Relaxed structures from a DFT study of a Ge dangling bond (backed by three Ge) near the interface of HfO2 on Ge(001)

They can include metastable forms and reference structures, such as a clean host or a free molecule. Learned potentials proposed many of the starting structures, and made any amorphous part.

A reaction's end (Ge88H5Hf37O87, net moment 1 μB), relaxed in r2SCAN:
217
Lattice="11.3521 0 0 0 11.3521 0 -0.0988 -0.4446 27.7928" pbc="T T T"
Ge 11.08 8.878 0.385
Ge 0.438 2.502 0.483
Ge 8.213 5.563 0.524
Ge 5.907 7.986 0.491
Ge 2.728 0.088 0.597
Ge 3.397 5.038 0.64
Ge 8.751 0.071 0.65
Ge 5.193 3.264 0.652
Ge 9.875 7.088 1.64
Ge 7.122 9.835 1.7
Ge 4.266 1.411 1.932
Ge 1.547 4.135 1.929
Ge 4.264 6.922 1.95
Ge 1.334 9.933 1.927
Ge 10.134 1.448 2.041
Ge 6.998 4.133 2.043
Ge 11.335 5.632 3.109
Ge 2.802 8.434 3.239
Ge 8.524 8.444 3.223
Ge 5.704 11.236 3.193
Ge 2.833 2.705 3.441
Ge 8.552 2.777 3.356
Ge 5.688 5.62 3.47
Ge 0.039 11.283 3.48
Ge 1.4 6.974 4.642
Ge 7.128 1.266 4.684
Ge 9.98 4.259 4.692
Ge 4.271 9.849 4.663
Ge 9.908 9.813 4.748
Ge 4.26 4.146 4.808
Ge 7.139 7.073 4.763
Ge 1.45 1.331 4.883
Ge 5.713 2.691 6.127
Ge 2.81 5.583 6.134
Ge 8.544 5.623 6.143
Ge -0.007 8.36 6.101
Ge 5.671 8.451 6.146
Ge -0.013 2.79 6.174
Ge 2.888 11.222 6.182
Ge 8.502 11.235 6.158
Ge 7.128 4.142 7.52
Ge 4.248 6.995 7.55
Ge 1.423 9.765 7.514
Ge 4.31 1.3 7.591
Ge 9.919 1.325 7.566
Ge 1.426 4.184 7.597
Ge 9.948 6.996 7.602
Ge 7.1 9.835 7.6
Ge 5.682 5.538 8.928
Ge -0.021 11.165 8.901
Ge 5.702 -0.116 9.027
Ge 2.863 2.733 8.968
Ge 8.509 2.748 8.986
Ge -0.008 5.567 9.021
Ge 2.801 8.371 8.975
Ge 8.533 8.421 9.016
Ge 1.416 1.223 10.263
Ge 7.121 1.324 10.428
Ge 9.954 4.121 10.435
Ge 4.289 4.154 10.411
Ge 7.113 6.94 10.365
Ge 4.24 9.781 10.363
Ge 1.362 7.008 10.451
Ge 9.969 9.827 10.474
Ge 2.81 -0.134 11.727
Ge -0.014 2.529 11.719
Ge 5.623 8.31 11.738
Ge 2.768 5.527 11.773
Ge 8.573 5.605 11.847
Ge 8.568 -0.055 11.858
Ge 5.693 2.715 11.851
Ge -0.008 8.403 11.98
Ge 1.379 3.987 13.067
Ge 7.042 9.831 13.054
Ge 4.172 1.289 13.171
Ge 7.259 4.04 13.228
Ge 4.155 6.926 13.202
Ge 1.477 9.893 13.311
Ge 10.004 1.263 13.412
Ge 9.958 6.971 13.487
Ge 10.873 4.847 14.343
Ge 5.823 5.606 14.33
Ge 5.499 11.081 14.431
Ge 2.604 2.471 14.639
Ge 8.148 8.302 14.573
Ge 3.162 8.697 14.604
Ge 9.078 3.166 14.695
O 6.695 7.186 14.756
Ge 0.245 0.028 14.874
O 4.399 9.898 15.267
O 1.46 1.284 15.511
H 6.303 0.401 15.564
O 0.454 4.518 15.869
H 1.425 4.838 15.883
O 3.44 2.852 16.125
O 5.663 5.225 16.062
O 2.533 8.434 16.212
O 7.927 8.776 16.283
O 10.844 10.757 16.316
O 2.773 5.559 16.352
O 8.808 2.969 16.469
O 8.354 5.888 16.708
Hf 6.482 7.096 16.896
H 0.112 5.064 17.033
O -0.047 7.9 17.12
O 4.231 0.512 17.292
O 4.819 7.963 17.328
O 7.989 0.517 17.465
O 5.736 3.008 17.487
Hf 7.462 4.162 17.535
Hf 3.928 4.391 17.549
Hf 1.8 6.985 17.471
O 2.012 10.638 17.546
Hf 3.942 9.771 17.585
Hf 2.343 1.316 17.676
Hf 6.092 1.061 17.906
O 0.158 5.62 17.939
O 2.147 3.34 18.135
Hf 0.172 9.77 18.053
Hf 8.098 9.861 18.131
O 6.036 10.243 18.128
Hf 9.681 6.802 18.266
Hf 9.664 1.61 18.446
O 5.816 5.574 18.411
O 0.431 1.226 18.546
O 7.579 7.68 18.546
O 9.79 10.965 18.807
O 2.763 5.705 18.887
O 1.875 8.377 18.918
O 9.77 8.702 18.873
O 7.993 2.726 19.038
O 10.422 3.502 19.008
O 8.295 5.251 19.027
Hf 0.874 4.224 19.376
O 3.925 9.919 19.603
O 2.817 1.134 19.725
O 5.686 0.95 19.819
O 4.189 3.771 19.823
Hf 6.741 6.423 19.98
O 0.507 10.236 20.069
O 7.696 10.214 20.106
O 10.214 6.264 20.169
Hf 9.008 3.993 20.519
O 5.929 8.16 20.52
O 10.052 1.404 20.604
Hf 5.715 10.244 20.613
Hf 0.938 0.86 20.654
Hf 3.383 5.457 20.844
Hf 2.404 9.125 20.788
Hf 4.378 2.086 20.851
O 1.233 2.876 20.859
Hf 9.542 10.423 20.932
O 1.22 5.471 21.016
O 3.32 7.375 21.344
O 7.81 5.417 21.385
O 5.332 5.789 21.5
O 10.448 3.973 21.909
O 9.522 8.614 21.899
Hf 10.967 6.788 21.95
O 1.998 10.869 21.983
O 8.048 3.008 22.113
O 4.149 9.557 22.065
O 5.418 0.336 22.211
O 0.887 8.354 22.152
O 8.354 0.148 22.343
O 10.887 -0.102 22.355
O 5.326 3.136 22.423
Hf 5.148 7.776 22.428
O 3.206 1.761 22.462
O 3.018 4.393 22.505
Hf 9.67 1.837 22.748
Hf 0.996 3.922 22.664
O 6.726 9.251 22.704
Hf 6.72 4.493 22.826
Hf 3.641 -0.099 23.307
O 0.349 2.076 23.408
O 9.543 6.478 23.366
O 6.778 6.736 23.381
O 0.647 5.755 23.544
Hf 0.585 9.919 23.465
Hf 8.375 8.238 23.637
Hf 6.807 -0.141 23.736
Hf 3.867 3.204 23.93
O 4.594 7.496 24.343
O 2.427 9.905 24.313
O 9.584 3.433 24.438
O 10.319 9.094 24.434
O 9.237 0.999 24.599
O 4.985 4.746 24.592
O 5.007 10.455 24.616
O 6.691 1.687 24.717
O 1.894 3.712 24.662
O 7.423 4.56 24.767
O 3.13 1.414 24.905
O 7.954 9.911 24.883
O 0.268 -0.102 25.13
Hf 9.406 5.407 25.079
Hf 1.152 1.742 25.254
Hf 6.116 6.337 25.302
Hf 1.479 5.761 25.457
O 8.138 7.03 25.466
Hf 8.242 2.498 25.622
Hf 3.688 8.903 25.567
Hf 9.694 10.664 25.591
O 2.184 7.565 25.693
O 11.035 5.755 26.185
O 11.219 2.507 26.648
O 5.254 7.837 26.645
O 2.726 4.987 26.852
H 0.293 8.106 26.85
O 8.495 0.638 26.974
H 5.571 2.436 27.028
O 8.671 4.143 26.956
O 3.411 9.977 27.235
O 1.591 0.9 27.557
O 6.712 6.067 27.589
O 9.859 9.825 27.565

A reaction's end (Ge88H5Hf37O87, net moment 1 μB), relaxed in r2SCAN:
217
Lattice="11.3521 0 0 0 11.3521 0 -0.0988 -0.4446 27.7928" pbc="T T T"
Ge 11.032 8.868 0.415
Ge 0.384 2.494 0.483
Ge 5.833 7.977 0.532
Ge 2.661 0.088 0.612
Ge 3.336 5.046 0.606
Ge 8.125 5.561 0.582
Ge 8.71 0.066 0.684
Ge 5.136 3.28 0.661
Ge 9.804 7.097 1.664
Ge 7.067 9.836 1.711
Ge 4.207 1.421 1.929
Ge 1.491 4.147 1.913
Ge 1.281 9.936 1.949
Ge 4.18 6.918 1.965
Ge 10.084 1.463 2.061
Ge 6.921 4.127 2.087
Ge 11.275 5.636 3.109
Ge 8.462 8.457 3.243
Ge 5.647 11.251 3.192
Ge 2.741 8.442 3.259
Ge 2.777 2.723 3.435
Ge 8.497 2.785 3.378
Ge 5.613 5.63 3.489
Ge 11.338 11.295 3.493
Ge 1.332 6.989 4.648
Ge 7.066 1.28 4.692
Ge 9.922 4.277 4.702
Ge 4.216 9.87 4.666
Ge 4.193 4.157 4.821
Ge 7.075 7.086 4.771
Ge 9.853 9.831 4.758
Ge 1.399 1.352 4.884
Ge 5.661 2.713 6.137
Ge 2.743 5.603 6.132
Ge 11.292 8.384 6.114
Ge 5.614 8.472 6.144
Ge 8.449 -0.093 6.158
Ge 11.281 2.808 6.169
Ge 8.487 5.644 6.152
Ge 2.837 11.246 6.187
Ge 7.069 4.172 7.534
Ge 4.182 7.021 7.536
Ge 1.369 9.8 7.528
Ge 4.256 1.329 7.596
Ge 9.865 1.351 7.564
Ge 1.357 4.212 7.588
Ge 9.898 7.016 7.609
Ge 7.048 9.861 7.585
Ge 11.281 -0.142 8.914
Ge 5.604 5.575 8.925
Ge 5.659 -0.092 9.013
Ge 2.794 2.771 8.951
Ge 8.474 2.785 8.987
Ge 11.302 5.596 9.033
Ge 2.751 8.393 8.974
Ge 8.484 8.457 8.997
Ge 1.361 1.288 10.276
Ge 7.048 6.995 10.329
Ge 4.2 9.805 10.345
Ge 7.083 1.351 10.401
Ge 4.184 4.205 10.398
Ge 9.921 4.15 10.451
Ge 1.332 7.032 10.468
Ge 9.927 9.844 10.462
Ge 2.773 -0.099 11.684
Ge 5.584 8.356 11.739
Ge 8.536 -0.03 11.828
Ge -0.007 2.615 11.789
Ge 5.592 2.736 11.755
Ge 2.715 5.575 11.849
Ge 8.51 5.673 11.786
Ge -0.036 8.435 11.976
Ge 6.991 9.904 13.04
Ge 4.11 1.336 13.119
Ge 7.101 4.121 13.063
Ge 1.316 4.103 13.238
Ge 4.128 7.006 13.242
Ge 1.451 9.958 13.283
Ge 9.972 1.267 13.389
Ge 9.894 7.015 13.449
Ge 5.811 5.68 14.332
Ge 5.481 -0.159 14.416
Ge 8.861 3.166 14.434
Ge 10.663 4.859 14.361
Ge 8.146 8.39 14.525
Ge 2.591 2.518 14.632
Ge 3.143 8.803 14.606
O 6.77 7.199 14.746
Ge 0.263 0.075 14.885
O 4.381 10.015 15.268
H 6.282 0.553 15.521
O 1.465 1.332 15.524
O 3.563 2.734 16.063
O 11.109 4.338 16.052
O 5.843 5.242 16.056
O 8.667 3.086 16.208
O 3.081 5.476 16.174
O 2.55 8.449 16.207
O 7.977 8.815 16.247
O 11.043 10.634 16.326
H 10.298 3.918 16.413
O 8.523 5.935 16.73
Hf 6.663 7.131 16.897
O 0.212 7.576 16.975
H 0.276 5.029 17.182
O 4.967 7.991 17.25
O 5.875 3.007 17.384
Hf 4.18 4.347 17.429
Hf 2.136 6.747 17.366
O 2.24 10.694 17.427
O 8.272 0.508 17.529
O 4.419 0.632 17.452
Hf 7.576 4.207 17.538
Hf 2.55 1.327 17.615
Hf 4.18 9.813 17.578
Hf 0.612 9.449 17.794
O 6.208 10.331 17.846
Hf 6.333 1.129 18.021
O 2.396 3.337 18.109
O 0.532 5.471 18.067
Hf 8.262 9.878 18.125
Hf 9.914 6.829 18.152
O 10.001 8.854 18.306
O 6.06 5.572 18.39
O 0.492 1.456 18.616
O 7.751 7.724 18.579
Hf 9.692 1.539 18.697
O 3.358 5.783 18.705
O 10.293 3.539 18.835
O 2.156 8.242 18.778
O 7.899 2.664 18.969
O 8.479 5.26 19.091
Hf 0.865 3.741 19.276
O 9.795 -0.309 19.429
O 4.077 9.872 19.619
O 0.904 10.136 19.741
O 2.878 1.097 19.754
O 4.394 3.628 19.825
O 5.81 0.836 19.91
Hf 6.908 6.444 19.995
O 10.416 6.759 20.048
O 7.606 10.045 20.065
Hf 1.017 0.647 20.572
Hf 9.03 3.931 20.567
O 5.962 8.096 20.605
O 1.454 5.127 20.665
Hf 3.488 5.329 20.672
Hf 2.461 9 20.706
O 9.807 1.899 20.768
Hf 5.721 10.177 20.793
Hf 4.462 1.99 20.894
O 1.059 2.639 20.966
Hf 9.215 10.321 21.232
O 3.31 7.232 21.334
O 7.89 5.439 21.446
O 5.402 5.714 21.49
O 10.534 4.543 21.737
Hf 10.814 6.763 21.968
O 9.355 8.468 21.993
O 1.992 10.773 21.971
O 0.809 8.354 22.066
O 4.111 9.454 22.109
O 10.858 -0.124 22.165
O 5.383 0.266 22.333
O 8.07 3.094 22.253
O 8.202 0.176 22.432
O 3.07 4.28 22.414
Hf 5.076 7.645 22.434
O 3.213 1.681 22.462
O 5.374 3.063 22.488
Hf 1.042 3.972 22.537
Hf 9.564 1.827 22.845
O 6.703 9.235 22.785
Hf 6.688 4.52 22.851
Hf 3.568 -0.15 23.343
O 0.184 2.211 23.416
O 0.816 5.848 23.392
Hf 0.558 9.883 23.389
O 9.52 6.446 23.539
O 6.715 6.692 23.462
Hf 8.28 8.152 23.798
Hf 6.692 -0.205 23.94
Hf 3.842 3.152 23.91
O 2.34 9.848 24.328
O 4.523 7.467 24.373
O 10.267 9.122 24.403
O 9.46 3.381 24.502
O 9.069 0.934 24.643
O 1.87 3.713 24.58
O 4.877 4.737 24.604
O 4.923 10.417 24.702
O 7.303 4.518 24.844
O 3.03 1.372 24.892
O 6.544 1.637 24.855
O 0.189 -0.049 25.014
O 7.901 9.85 25.015
Hf 1.063 1.796 25.203
Hf 9.297 5.341 25.196
Hf 1.472 5.745 25.37
Hf 5.995 6.276 25.371
O 8.04 6.982 25.578
Hf 3.6 8.856 25.613
Hf 9.682 10.65 25.619
Hf 8.118 2.458 25.706
O 2.105 7.55 25.754
O 11.036 5.673 26.1
O 11.165 2.501 26.646
O 5.161 7.806 26.685
O 2.708 4.958 26.794
H 0.226 8.063 26.878
O 8.446 0.645 27.02
H 5.545 2.457 27.045
O 8.6 4.118 27.024
O 3.338 9.963 27.256
O 1.502 0.865 27.56
O 6.603 6.028 27.637
O 9.839 9.841 27.585

A reaction's end (Ge88H5Hf37O87, net moment 1 μB), relaxed in r2SCAN:
217
Lattice="11.3521 0 0 0 11.3521 0 -0.0988 -0.4446 27.7928" pbc="T T T"
Ge 11.048 8.828 0.399
Ge 0.375 2.467 0.478
Ge 8.166 5.527 0.532
Ge 5.86 7.95 0.496
Ge 2.68 0.06 0.59
Ge 5.139 3.23 0.643
Ge 3.347 5.005 0.641
Ge 8.714 0.019 0.664
Ge 9.826 7.05 1.647
Ge 7.07 9.803 1.704
Ge 4.218 1.383 1.923
Ge 1.485 4.111 1.919
Ge 4.214 6.891 1.948
Ge 1.291 9.907 1.923
Ge 10.088 1.413 2.042
Ge 6.943 4.101 2.037
Ge 11.303 5.629 3.116
Ge 2.773 8.426 3.224
Ge 8.491 8.431 3.221
Ge 5.668 11.227 3.192
Ge 8.512 2.763 3.34
Ge 2.797 2.696 3.429
Ge 5.656 5.606 3.458
Ge 0.012 11.27 3.475
Ge 1.367 6.983 4.635
Ge 7.091 1.265 4.674
Ge 9.932 4.248 4.676
Ge 4.229 9.842 4.653
Ge 9.879 9.81 4.735
Ge 4.227 4.143 4.793
Ge 7.103 7.065 4.751
Ge 1.42 1.326 4.872
Ge 5.694 2.708 6.115
Ge 2.792 5.6 6.108
Ge 8.532 5.643 6.135
Ge -0.016 8.392 6.094
Ge 5.654 8.469 6.125
Ge 8.488 11.251 6.132
Ge 11.327 2.813 6.151
Ge 2.877 11.242 6.175
Ge 9.9 1.353 7.531
Ge 7.105 4.171 7.507
Ge 4.218 7.023 7.519
Ge 1.407 9.804 7.519
Ge 4.299 1.321 7.582
Ge 1.421 4.203 7.57
Ge 9.945 7.026 7.583
Ge 7.085 9.86 7.566
Ge -0.01 -0.098 8.894
Ge 5.667 5.598 8.899
Ge 5.715 -0.081 8.999
Ge 2.882 2.788 8.951
Ge 8.517 2.793 8.958
Ge 0.027 5.623 8.979
Ge 2.815 8.421 8.968
Ge 8.538 8.481 8.977
Ge 1.433 1.305 10.269
Ge 7.084 7.022 10.308
Ge 7.124 1.369 10.392
Ge 4.289 4.219 10.401
Ge 9.983 4.189 10.367
Ge 1.393 7.045 10.438
Ge 4.265 9.83 10.354
Ge 9.957 9.906 10.431
Ge 2.862 -0.055 11.703
Ge 0.057 2.689 11.708
Ge 8.573 5.691 11.703
Ge 8.583 0.035 11.845
Ge 5.733 2.789 11.806
Ge 2.822 5.613 11.81
Ge 5.657 8.389 11.757
Ge 0.025 8.511 11.889
Ge 4.196 1.402 13.145
Ge 1.405 4.127 13.145
Ge 7.358 4.107 13.12
Ge 7.053 9.938 13.079
Ge 10.04 1.423 13.338
Ge 4.235 6.977 13.257
Ge 9.912 7.089 13.28
Ge 1.563 9.901 13.251
Ge 10.932 5.16 14.335
Ge 5.981 5.654 14.287
Ge 5.486 -0.161 14.438
Ge 0.399 0.207 14.627
Ge 9.197 3.357 14.635
Ge 8.229 8.414 14.551
Ge 2.678 2.612 14.654
O 6.827 7.247 14.72
Ge 3.185 8.718 14.662
O 4.307 10.065 15.247
O 1.513 1.384 15.471
H 6.274 0.485 15.594
O 0.501 5.533 15.817
O 5.971 5.186 16.003
O 3.529 2.908 16.132
O 10.928 10.796 16.088
H 9.982 11.005 16.096
O 2.504 8.45 16.247
O 8.795 3.049 16.348
O 8.062 8.85 16.283
O 3.166 5.749 16.459
H -0.022 5.336 16.63
O 8.486 5.966 16.747
Hf 6.579 7.109 16.853
O 5.003 8.165 17.085
O 11.17 7.963 17.159
O 4.275 0.56 17.367
Hf 1.745 6.843 17.405
O 8.025 0.51 17.462
O 5.771 3.055 17.511
Hf 7.505 4.191 17.452
O 2.001 10.663 17.505
Hf 3.973 4.408 17.608
Hf 3.981 9.83 17.557
Hf 2.364 1.335 17.726
Hf 6.168 1.135 17.98
O 2.133 3.35 18.092
Hf 0.265 9.685 18.096
O 0.122 5.717 18.174
Hf 8.092 9.82 18.182
O 6.065 10.3 18.24
O 5.738 5.674 18.358
Hf 9.709 6.805 18.383
O 0.454 1.243 18.578
Hf 9.678 1.561 18.567
O 7.576 7.716 18.554
O 9.89 10.855 18.551
O 2.692 5.667 18.929
O 1.806 8.319 18.886
O 7.969 2.696 18.995
O 10.379 3.469 19.027
O 8.215 5.249 19.014
O 9.797 8.658 19.205
Hf 0.846 4.216 19.346
O 3.908 9.874 19.572
O 2.823 1.114 19.748
O 5.7 0.979 19.874
O 4.179 3.766 19.87
Hf 6.677 6.414 19.962
O 0.51 10.217 20.084
O 7.753 10.27 20.139
O 10.052 6.099 20.334
Hf 8.966 4.029 20.529
O 5.93 8.168 20.521
O 10.022 1.232 20.573
Hf 5.716 10.244 20.59
Hf 0.959 0.844 20.706
Hf 2.39 9.085 20.769
Hf 4.371 2.081 20.899
O 1.218 2.852 20.859
Hf 3.314 5.432 20.877
Hf 9.633 10.248 20.892
O 1.15 5.425 21.052
O 7.711 5.39 21.381
O 3.284 7.356 21.353
O 5.275 5.789 21.496
O 10.393 3.806 21.921
Hf 10.926 6.745 22
O 9.501 8.545 21.977
O 4.146 9.541 22.032
O 1.993 10.822 21.983
O 7.999 2.978 22.098
O 0.858 8.318 22.132
O 5.4 0.309 22.228
O 10.87 -0.201 22.354
O 8.344 0.1 22.403
Hf 5.127 7.756 22.433
O 3.166 1.725 22.476
O 5.279 3.112 22.484
O 2.965 4.365 22.543
Hf 9.611 1.767 22.745
Hf 0.936 3.861 22.669
O 6.713 9.198 22.738
Hf 6.692 4.455 22.843
Hf 3.625 -0.141 23.31
O 0.328 1.982 23.381
O 9.484 6.406 23.395
O 6.733 6.689 23.404
Hf 0.565 9.847 23.481
O 0.58 5.696 23.563
Hf 6.798 -0.195 23.735
Hf 8.336 8.181 23.689
Hf 3.801 3.178 23.969
O 4.55 7.456 24.338
O 2.416 9.844 24.293
O 9.552 3.396 24.447
O 10.309 9.021 24.473
O 9.301 0.964 24.641
O 4.97 10.401 24.625
O 6.73 1.619 24.737
O 1.817 3.658 24.678
O 4.915 4.701 24.666
O 7.377 4.525 24.78
O 3.081 1.372 24.919
O 7.942 9.872 24.914
Hf 9.358 5.355 25.111
O 0.273 -0.184 25.152
Hf 1.097 1.682 25.249
Hf 6.063 6.288 25.315
Hf 1.428 5.721 25.467
O 8.095 6.987 25.498
Hf 3.654 8.862 25.568
Hf 9.688 10.604 25.611
Hf 8.264 2.423 25.657
O 2.137 7.525 25.693
O 10.994 5.713 26.215
O 11.132 2.435 26.642
O 5.211 7.799 26.649
O 2.677 4.941 26.852
H 0.25 8.051 26.861
O 8.473 0.584 26.991
H 5.516 2.41 27.018
O 8.637 4.103 26.973
O 3.361 9.947 27.23
O 1.547 0.883 27.561
O 6.666 6.032 27.603
O 9.823 9.77 27.59

A reaction's end (Ge88H5Hf37O87, net moment 1 μB), relaxed in HSE06:
217
Lattice="11.3521 0 0 0 11.3521 0 -0.0988 -0.4446 27.7928" pbc="T T T"
Ge 11.068 8.812 0.428
Ge 0.389 2.471 0.486
Ge 8.173 5.529 0.508
Ge 5.877 7.966 0.49
Ge 2.692 0.058 0.591
Ge 5.107 3.254 0.67
Ge 3.303 5.028 0.695
Ge 8.758 11.339 0.655
Ge 9.825 7.038 1.666
Ge 7.079 9.812 1.712
Ge 4.206 1.388 1.946
Ge 1.303 9.918 1.945
Ge 10.092 1.416 2.048
Ge 1.468 4.1 1.977
Ge 6.942 4.118 2.031
Ge 4.224 6.917 1.955
Ge 11.283 5.625 3.158
Ge 8.481 8.428 3.235
Ge 5.666 11.237 3.204
Ge 8.497 2.764 3.342
Ge 2.77 8.43 3.252
Ge 2.781 2.679 3.466
Ge 5.649 5.612 3.464
Ge 0.006 11.273 3.493
Ge 7.074 1.281 4.689
Ge 9.898 4.246 4.706
Ge 1.351 6.995 4.658
Ge 9.863 9.816 4.75
Ge 4.221 9.857 4.675
Ge 4.213 4.152 4.802
Ge 7.084 7.071 4.768
Ge 1.396 1.324 4.909
Ge 8.463 -0.091 6.146
Ge 5.667 2.714 6.139
Ge 2.764 5.6 6.123
Ge 11.309 8.398 6.125
Ge 5.625 8.466 6.146
Ge 11.286 2.807 6.179
Ge 8.491 5.641 6.168
Ge 2.847 11.234 6.212
Ge 7.06 4.175 7.548
Ge 4.175 7.029 7.537
Ge 4.26 1.334 7.605
Ge 9.861 1.353 7.57
Ge 1.377 4.212 7.581
Ge 9.914 7.025 7.606
Ge 1.369 9.811 7.565
Ge 7.051 9.876 7.571
Ge 5.59 5.591 8.933
Ge 5.661 -0.087 9.016
Ge 11.301 -0.087 8.955
Ge 2.8 2.776 8.972
Ge 8.477 2.797 8.998
Ge -0.025 5.606 9.018
Ge 2.76 8.403 9.002
Ge 8.497 8.491 8.98
Ge 7.025 7.05 10.283
Ge 1.358 1.349 10.352
Ge 7.069 1.364 10.401
Ge 4.163 4.223 10.423
Ge 9.94 4.179 10.432
Ge 4.188 9.841 10.371
Ge 1.336 7.028 10.481
Ge 9.912 9.889 10.465
Ge 2.768 -0.066 11.744
Ge 8.504 5.723 11.679
Ge 5.591 8.388 11.74
Ge 5.604 2.769 11.765
Ge 8.538 0.033 11.854
Ge -0.012 2.71 11.867
Ge 2.693 5.574 11.911
Ge -0.034 8.47 11.947
Ge 7.22 4.129 12.972
Ge 7.007 9.922 13.039
Ge 4.121 1.385 13.165
Ge 4.187 6.975 13.234
Ge 9.864 7.019 13.327
Ge 1.471 9.902 13.312
Ge 9.986 1.317 13.42
Ge 1.264 4.185 13.402
Ge 5.907 5.635 14.275
Ge 5.477 -0.164 14.415
Ge 8.939 3.274 14.477
Ge 8.166 8.387 14.502
Ge 10.668 5.112 14.633
Ge 3.174 8.725 14.629
Ge 2.579 2.534 14.709
O 6.779 7.211 14.659
Ge 0.227 0.007 14.877
O 4.335 10.03 15.202
H 6.302 0.48 15.541
O 1.385 1.337 15.5
O 8.085 3.063 15.977
O 5.862 5.21 15.985
O 3.451 2.784 16.18
O 2.591 8.416 16.225
O 7.989 8.811 16.215
H 0.151 2.134 16.27
O 10.919 10.718 16.338
O 3.001 5.583 16.379
O 10.656 2.499 16.622
O 8.488 5.926 16.64
Hf 6.593 7.115 16.813
H 10.869 3.372 16.994
O 0.028 7.844 16.992
O 4.997 8.101 17.111
O 4.367 0.536 17.368
Hf 7.357 4.184 17.442
Hf 1.809 6.857 17.4
O 8.132 0.456 17.476
Hf 4.058 9.82 17.536
O 2.117 10.63 17.537
O 5.665 3.025 17.596
Hf 3.902 4.341 17.608
O 0.236 5.501 17.746
Hf 2.473 1.274 17.826
Hf 6.269 1.116 17.98
Hf 9.851 6.656 18.104
Hf 0.274 9.663 18.067
O 2.137 3.299 18.173
Hf 8.195 9.791 18.15
O 6.127 10.294 18.218
O 5.821 5.63 18.34
Hf 9.792 1.493 18.483
O 7.586 7.705 18.492
O 0.55 1.109 18.664
O 9.862 8.567 18.742
O 8.044 2.672 18.843
O 8.314 5.233 18.931
O 2.733 5.645 18.928
O 1.817 8.274 18.897
O 9.879 10.85 18.887
O 10.472 3.434 19.026
Hf 0.865 4.338 19.355
O 3.956 9.835 19.547
O 2.929 1.111 19.816
O 5.784 0.978 19.871
O 4.236 3.759 19.911
Hf 6.789 6.445 19.901
O 10.35 6.053 20.089
O 0.628 10.185 20.077
O 7.759 10.167 20.129
Hf 9.068 4.018 20.429
O 5.98 8.162 20.509
Hf 5.746 10.239 20.543
O 10.097 1.352 20.637
Hf 0.99 0.852 20.71
Hf 2.421 9.086 20.738
O 1.261 2.888 20.837
Hf 4.472 2.084 20.946
Hf 3.412 5.42 20.885
Hf 9.564 10.416 20.994
O 1.272 5.456 21.074
O 7.892 5.475 21.299
O 3.371 7.353 21.326
O 5.392 5.778 21.455
O 10.454 3.955 21.906
Hf 10.981 6.721 21.922
O 9.554 8.565 21.89
O 8.06 3.026 21.988
O 4.197 9.562 22.014
O 2.03 10.822 22.005
O 0.909 8.285 22.13
O 5.44 0.331 22.222
O 10.927 -0.159 22.378
O 8.378 0.162 22.376
Hf 5.179 7.773 22.389
O 3.238 1.755 22.501
O 5.355 3.176 22.555
Hf 1.016 3.895 22.64
O 3.049 4.414 22.586
Hf 9.661 1.85 22.739
Hf 6.811 4.527 22.723
O 6.769 9.223 22.726
Hf 3.659 -0.128 23.295
O 9.534 6.433 23.346
O 0.35 2.05 23.379
O 6.764 6.708 23.357
Hf 0.626 9.843 23.444
O 0.625 5.723 23.536
Hf 8.395 8.194 23.638
Hf 6.803 -0.212 23.743
Hf 3.856 3.225 24.021
O 4.607 7.495 24.318
O 2.463 9.847 24.291
O 9.505 3.393 24.406
O 10.351 9.037 24.431
O 9.377 0.962 24.629
O 5.014 10.435 24.619
O 1.847 3.687 24.684
O 7.349 4.596 24.678
O 6.794 1.587 24.776
O 3.094 1.403 24.931
O 4.824 4.73 24.913
O 8.004 9.886 24.88
O 0.333 -0.181 25.137
Hf 9.343 5.379 25.054
Hf 1.119 1.704 25.231
Hf 6.069 6.301 25.279
Hf 1.426 5.725 25.457
O 8.125 7.009 25.452
Hf 3.674 8.855 25.564
Hf 9.753 10.597 25.585
Hf 8.326 2.368 25.672
O 2.186 7.513 25.699
O 10.968 5.735 26.153
O 11.145 2.424 26.653
O 5.236 7.815 26.652
O 8.6 4.117 26.929
H 0.299 8.006 26.913
O 8.531 0.554 26.991
O 2.504 4.947 26.968
H 5.468 2.406 27.051
O 3.372 9.953 27.232
O 1.554 0.885 27.601
O 6.707 6.077 27.615
O 9.859 9.743 27.59
